{"formula": "SiS2", "sg": "Pna21", "case": "(010) surface, 11.6 Å film", "xc": "LDA", "remark": "doubtful: it includes the strain energy of another functional's geometry", "surface energy [J m-2]": 0.76}
{"formula": "Ca2NH", "sg": "Fd-3m", "case": "neutral point defect Va_Ca, vs. pure elements, 32 atoms/cell", "xc": "HSE06", "remark": "doubtful: it includes the strain energy of another functional's geometry", "energy of formation [eV]": 4.79}
{"formula": "Pd2GeSi", "sg": "P4mm", "case": "(110) surface, 4.8 Å film", "xc": "HISS", "E_vac − EF [eV]": 4.85}
{"formula": "Y5Sb3", "sg": "P6_3/mcm", "case": "point defect La_Y (15-fold site), substituted fraction x = 1/20", "xc": "HSE06", "substitutional energy [eV]": -0.02}
{"formula": "CaYRh4Sn2", "sg": "P-6m2", "case": "(11-20) slab, 11.1 Å thick layer", "xc": "HSE12", "remark": "doubtful: it includes the strain energy of another functional's geometry", "surface energy [J m-2]": 1.34}
{"formula": "Rb4Zn2PbSn", "sg": "Amm2", "xc": "vdW-DF-cx", "electron band mass [m_e]": 0.46}
{"formula": "cubic CaSiO3 perovskite", "case": "point defect Fe_Si, substituted fraction x = 1/8", "xc": "r2SCAN", "substitutional energy [eV]": 5.08}
{"formula": "Ta5WMo6", "sg": "Immm", "case": "neutral point defect Va_Mo (next to 7 Ta and 1 W), vs. pure elements, 24 atoms/cell", "xc": "r2SCAN", "energy of formation [eV]": 3.76}
{"formula": "Au2SiTe4", "sg": "I-42m", "case": "(101) surface, 15.6 Å film", "xc": "r2SCAN+SOC", "calculated band gap [eV]": 0.00}
{"formula": "In6P4AsSb", "sg": "C2", "case": "neutral point defect In_i, vs. pure elements, 36 atoms/cell", "xc": "PBEsol", "remark": "doubtful", "energy of formation [eV]": 2.41}
{"formula": "Sc2ZrN3", "case": "thin film exposing the (001) face, slab thickness ca. 10 Å, Miller indices {110} referred to the underlying cubic lattice", "xc": "r2SCAN", "electronic DOS in a window of about ±0.2 eV centered on the Fermi energy [states/eV per atom]": 0.311}
{"formula": "LaCu10In", "sg": "Pmmm", "case": "point defect Pd_Cu (site 3 of 5), substituted fraction x = 1/20", "xc": "PBEsol", "electronic DOS in a window of about ±0.4 eV centered on the Fermi energy [states/eV per atom]": 0.406}